{"formula": "amorphous InGaZnO4 (cooled at 270 K/ps)", "case": "12 O atoms (those within 4 Å of the defect) at interstitial H (charge -1; as H on metal; nearest metals Ga at 1.6 Å, Zn at 2.3 Å, Zn at 2.5 Å, In at 3.1 Å and Ga at 3.1 Å)", "xc": "r2SCAN", "remark": "not checked against measurements; a learned potential made the glass; usually not the lowest form at this charge; without the cell's charged background, about 0.2 eV higher per unit of positive charge", "average initial-state O 1s core-level binding energy shift relative to the same atoms in the defect-free structure [eV]": -0.24}